- O1 Sr1 Te1 Zn1 in Cmc2<sub>1</sub>, (100) face, t<sub>film</sub> = 6.4 Å: HISS IP 5.61 eV
- BaSiF6 in R-3m, (11-20) surface, 10.8 Å film: PBEsol IP 8.73 eV
- C4 Si1 Ti1 W2 in P3m1, (11-20) face, t<sub>film</sub> = 8.0 Å: PBEsol IP 4.48 eV
- Cu2CdGeSSe3 in Cm, (010) surface, 12.0 Å film: HSEsol IP 6.04 eV
- La1 N2 O1 Ta1 in Pbcm, (010) face, t<sub>film</sub> = 11.2 Å: HISS IP 6.14 eV
- Sb1 Sc1 Se3 in P2<sub>1</sub>/m, 2D slab, 2-layer slab: rVV10 IP 5.51 eV
- At1 Ca1 H1 O1 in C2/m, (010) face, t<sub>film</sub> = 6.2 Å: HSE06 IP 6.08 eV
- K2 Pd3 Te4 in Fmmm, (001) face, t<sub>film</sub> = 6.7 Å: optB88-vdW IP 3.66 eV
- Ca1 Hf1 O8 V2 in I-4m2, (100) face, t<sub>film</sub> = 7.0 Å: PBEsol IP 7.52 eV
- ordered In<sub>0.25</sub>Al<sub>0.75</sub>Sb in R3m, (11-20) face, t<sub>film</sub> = 6.6 Å: N12 IP 4.56 eV
- ordered GeS<sub>0.25</sub>Se<sub>0.75</sub>, Se-site Te (Te<sub>Se</sub>) (site 1 of 2) in a sheet, 8.33% Te-doped: PBEsol IP 4.32 eV
- Cu2 S3 Zr1, 2D slab: r²SCAN+D3(BJ) IP 5.44 eV